* WInFeO₆ in P321, trigonal: a learned potential, on a structure that the potential relaxed and DFT didn't volume by a learned potential, on a structure that it relaxed and DFT didn't 11.26 Å³ per atom, formation energy by a learned potential, on a structure that it relaxed and DFT didn't -1.947 eV per atom, energy above rivals by a learned potential, on a structure that it relaxed and DFT didn't 59 meV per atom
* BiSe₂ in C2/m, monoclinic: a learned potential, on a structure that the potential relaxed and DFT didn't volume by a learned potential, on a structure that it relaxed and DFT didn't 28.46 Å³ per atom, formation energy by a learned potential, on a structure that it relaxed and DFT didn't -0.226 eV per atom, energy above rivals by a learned potential, on a structure that it relaxed and DFT didn't 40 meV per atom
* NaAl5P4Te2 in Amm2: a learned potential, on a structure that the potential relaxed and DFT didn't volume by a learned potential, on a structure that it relaxed and DFT didn't 23.27 Å³ per atom, formation energy by a learned potential, on a structure that it relaxed and DFT didn't -0.752 eV per atom, energy above rivals by a learned potential, on a structure that it relaxed and DFT didn't 38 meV per atom
* Ta₂₀BaTe₁₀ in I4/m, tetragonal: a learned potential, on a structure that the potential relaxed and DFT didn't volume by a learned potential, on a structure that it relaxed and DFT didn't 23.71 Å³ per atom, formation energy by a learned potential, on a structure that it relaxed and DFT didn't -0.307 eV per atom, energy above rivals by a learned potential, on a structure that it relaxed and DFT didn't 77 meV per atom
* Ta₅Hf₉O₁₂H₁₀ in P4̄m2, tetragonal: a learned potential, on a structure that the potential relaxed and DFT didn't volume by a learned potential, on a structure that it relaxed and DFT didn't 10.38 Å³ per atom, formation energy by a learned potential, on a structure that it relaxed and DFT didn't -2.052 eV per atom, energy above rivals by a learned potential, on a structure that it relaxed and DFT didn't 85 meV per atom
* WSc₂Te₅ in Pnma, orthorhombic: a learned potential, on a structure that the potential relaxed and DFT didn't volume by a learned potential, on a structure that it relaxed and DFT didn't 24.93 Å³ per atom, formation energy by a learned potential, on a structure that it relaxed and DFT didn't -0.667 eV per atom, energy above rivals by a learned potential, on a structure that it relaxed and DFT didn't 271 meV per atom
* ZnTc₂Mo₂WHf₂ in P4/mmm, tetragonal: a learned potential, on a structure that the potential relaxed and DFT didn't volume by a learned potential, on a structure that it relaxed and DFT didn't 16.38 Å³ per atom, formation energy by a learned potential, on a structure that it relaxed and DFT didn't -0.161 eV per atom, energy above rivals by a learned potential, on a structure that it relaxed and DFT didn't 100 meV per atom